Task: estimate the DD-RSH-CAM with spin-orbit coupling result for tetragonal Zn6S5 (I-4m2, No. 119).
Answer: theoretical VBM–CBM gap 2.80 eV

Task: estimate the r²SCAN result for NbIrSn (Pnma).
Answer: ρ_calc 11.95 g/cm³, ΔE vs. competing phases 362 meV atom⁻¹, cohesive energy per atom 5.89 eV per atom and N(EF) 0.31 per eV per atom

Q: What does VASP (LDA) give for Al displaced from its lattice site in InSb at −2% strain?
A: The energy barrier for return is 0.385 eV and the Ω_rel (pair) is -22.2 Å^3.

Q: What does learned potential, on a structure that it relaxed and DFT didn't give for C15b MgCu4Sn (100)?
A: The E_ads(H) (MLIP relaxation and energy) is -0.30 eV, the MLIP adsorption energy of CH3 (MLIP-relaxed structure) is 0.60 eV and the hydrogen adsorption energy minus CH3 adsorption energy, relaxed and evaluated with a machine-learning interatomic potential is -0.90 eV.